Calculated properties

Within DFT (r2SCAN), intermetallic Cs8NaAu6 [R-3, rhombohedral] is found to have a formation energy per atom of -0.26 eV per atom. hafnium trisulphide [P2_1/m, monoclinic] was studied in rev-vdW-DF2, where its formation energy per atom equals -1.29 eV per atom. Within DFT (r2SCAN), the strontium iron tantalum oxide Sr2FeTaO6 [P2_1/c, monoclinic] is found to have a formation energy per atom of -2.94 eV per atom. Within r²SCAN+rVV10, the tin bismuth telluride Sn2BiTe [R-3m, rhombohedral] is found to have a formation energy per atom of -0.05 eV per atom. the lithium magnesium gallium fluoride LiMgGaF6 [P4_2nm, tetragonal] was studied in r²SCAN0, where its formation energy per atom equals -3.40 eV per atom. Within DFT (r2SCAN), intermetallic Ce2Co15Al2 [R-3m, rhombohedral] is found to have a formation energy per atom of -0.11 eV per atom. the platinum gallium boride Pt3GaB [Cmcm, orthorhombic] was studied in DFT (r2SCAN), where its formation energy per atom equals -0.38 eV per atom. the holmium gold antimonide Ho3Au3Sb4 [I-43d, cubic] was studied in DFT (r2SCAN), where its formation energy per atom equals -0.92 eV per atom. CsAg2Te3 [P21/m] was studied in r²SCAN+rVV10, where its formation energy per atom equals -0.40 eV per atom. Mn3Ni [P-4m2] was studied in DFT (r2SCAN), where its formation energy per atom equals -0.12 eV per atom. Ba2NdSbO6 [R-3, rhombohedral] was studied in r²SCAN+rVV10, where its formation energy per atom equals -2.93 eV per atom. Within DFT (r2SCAN), the zirconium titanium nitride ZrTi2N [Cmmm, orthorhombic] is found to have a formation energy per atom of -1.11 eV per atom. Within DFT (r2SCAN), intermetallic Zr6Tc5Pt [Immm, orthorhombic] is found to have a formation energy per atom of -0.58 eV per atom. Cu2ZnSiSeS3 [Cm, monoclinic] was studied in r²SCAN+rVV10, where its formation energy per atom equals -0.62 eV per atom. DyCu6O8Cl [Fm-3m, cubic] was studied in DFT (r2SCAN), where its formation energy per atom equals -1.29 eV per atom. Within DFT (r2SCAN), the scandium nickel rhodium silicide ScNiRhSi3 [I4/mmm, tetragonal] is found to have a formation energy per atom of -0.79 eV per atom.